First-principles data

ferroelectric orthorhombic HfO2, Al_Hf-H_i associate, C1 geometry, q = 0 | HSE06 at r2SCAN's lattice | bond length H-O (at the defect): 0.974 Å | distance H···O (to the nearest acceptor that the defect's H faces): 1.841 Å